Computed values

formula, space group, functional, result
CoNi₃Cu₁₀, C2, MACE-MPA-0 (machine-learned potential), shear modulus (Hill average) 56.41 GPa; Young's modulus (Hill average) 149.7 GPa; highest zone-centre vibration of the computed cell 249.2 cm⁻¹; energy of mixing from Co2Cu5 and Ni2Cu5 in the Immm structure 5.281 meV/atom; Poisson's ratio (Hill average) 0.327; longitudinal speed of sound in a polycrystal 4.982 km/s
NiAgBi₂, P-3m1, PET-OMat-S (machine-learned potential), shear modulus (Hill average) 23.96 GPa; Young's modulus (Hill average) 63.91 GPa; elastic constant C11 96.48 GPa; elastic constant C12 51.98 GPa; elastic constant C13 46.54 GPa; elastic constant C33 94.38 GPa
PdGa₄Al, I4/mcm, PET-OMat-S (machine-learned potential), shear modulus (Hill average) 34.93 GPa; Young's modulus (Hill average) 91.02 GPa; elastic constant C11 134.8 GPa; elastic constant C12 28.38 GPa; elastic constant C13 51.93 GPa; elastic constant C33 169.5 GPa
MgCoAs, Pnma, PET-OMat-S (machine-learned potential), shear modulus (Hill average) 41.85 GPa; Young's modulus (Hill average) 111.2 GPa; Poisson's ratio (Hill average) 0.328; longitudinal speed of sound in a polycrystal 5.268 km/s; transverse speed of sound in a polycrystal 2.664 km/s; elastic Debye temperature 361.8 K